DFT results

Task: estimate the DFT-PBEsol result for gallium phosphate (I-4, No. 82) (+3.6% axial strain along [110] at fixed cross-section).
Answer: electron effective mass 0.57 m₀

Q: What does DFT (r2SCAN) give for BiSbSTe2 (R3m, No. 160)?
A: The electron effective mass is 0.52 m₀.

Task: estimate the rVV10 result for Al2B2N3As (Pmm2, No. 25) (under 6 GPa).
Answer: electron effective mass 0.20 m₀

Task: estimate the DFT-PBEsol result for Ga2Al2B3As7 (I-4m2) (-1.2% uniaxial strain along [100]) (remark: doubtful).
Answer: electron effective mass 0.31 m₀

Task: estimate the DFT-PBE result for MgZnTe2 (P-4m2).
Answer: electron effective mass 0.13 m₀

Task: estimate the mBJ result for Pb2HfZrO6 (Fm-3m, No. 225).
Answer: electron effective mass 0.34 m₀

Task: estimate the DFT-PBEsol result for Sr2TiSnO6 (Fm-3m, No. 225) (+2% axial strain in the [110] direction) (remark: doubtful).
Answer: electron effective mass 2.55 m₀

Task: estimate the PBE+D3(BJ) result for AlB2N2P (Cm, No. 8).
Answer: electron effective mass 0.66 m₀